TlAg₂AsS₄ (I4̄2m, No. 121) by r2SCAN+rVV10 → total magnetic moment per atom 0.00 μB/atom
Tl₂CaO₄ (Cmcm, No. 63) by r2SCAN meta-GGA → total magnetic moment per atom 0.00 μB/atom
ZrNb₂B₆ (P6/mmm, No. 191) by DFT (PBE) → total magnetic moment per atom 0.00 μB/atom
K₃CoO₂ (P4₂/mnm, No. 136) by r2SCAN meta-GGA (remark: the magnetic order is undecided) → total magnetic moment per atom 0.33 μB/atom
KAuO2 (Pmmm) by rev-vdW-DF2 → total magnetic moment per atom 0.00 μB/atom
Mg₂CuGa₃ (P6₃/mmc, No. 194) by r2SCAN meta-GGA → total magnetic moment per atom 0.00 μB/atom
LiSc₃Al₃Si₂ (P6̄2m, No. 189) by DFT (PBE) → total magnetic moment per atom 0.00 μB/atom
Na₇Co₄O₁₂ (C2, No. 5) by r2SCAN meta-GGA (remark: the magnetic order is undecided) → total magnetic moment per atom 0.22 μB/atom
Sc4UN5 (I4/mmm) by r2SCAN meta-GGA → total magnetic moment per atom 0.00 μB/atom
PbLa₂NiO₆ (P2₁/c, No. 14) by r2SCAN meta-GGA → total magnetic moment per atom 0.00 μB/atom
Sc₄NiSi₅ (Pmmn, No. 59) by r2SCAN meta-GGA → total magnetic moment per atom 0.00 μB/atom
CsRbPd2Cl6 (Fm-3m) by r2SCAN meta-GGA → total magnetic moment per atom 0.00 μB/atom